Simulation summary

P3 Sc4 Te1 (space group P6_3/mmc) by HSE06 hybrid DFT -> density of states within about 0.4 eV of the Fermi energy 0.214 states/eV per atom
Ag2 Ga4 V1 Zr1 (space group P4mm) by GGA-PBEsol -> density of states within about 0.4 eV of the Fermi energy 0.646 states/eV per atom, spin polarization near EF 8.69 %, maximum spin magnetic moment on a single atom 0.805 Bohr magnetons
N8 Sc5 Ti3 (space group R-3m), In replacing Sc (site 3 of 3), site fraction 1/10 by HSE06 hybrid DFT -> density of states within about 0.4 eV of the Fermi energy 0.217 states/eV per atom
Ba3 Mn1 O9 Sb2 (space group P-3m1), Bi replacing Sb, site fraction 1/4 by r2SCAN meta-GGA -> density of states within about 0.4 eV of the Fermi energy 0.069 states/eV per atom, spin polarization near EF 81.37 %, cell spin magnetic moment 7.946 Bohr magnetons, maximum spin magnetic moment on a single atom 4.372 Bohr magnetons
Hf1 N4 Ti1 Zr2 (space group P3m1), neutral Hf-on-Ti antisite, 32-atom simulation cell by r2SCAN-L -> density of states within about 0.4 eV of the Fermi energy 0.291 states/eV per atom
Cu1 Mg1 Y1 (space group C2/m) by r2SCAN meta-GGA -> density of states within about 0.4 eV of the Fermi energy 0.680 states/eV per atom
Heusler MnCo2Sn by BEEF-vdW -> density of states within about 0.4 eV of the Fermi energy 0.416 states/eV per atom, spin polarization near EF 51.13 %, maximum spin magnetic moment on a single atom 3.167 Bohr magnetons [measured: ordered moment = 3.6 μB (L2_1, for Mn)]
Co6 Nb6 Ta1 (space group R-3m) by HSE06 hybrid DFT -> density of states within about 0.4 eV of the Fermi energy 0.711 states/eV per atom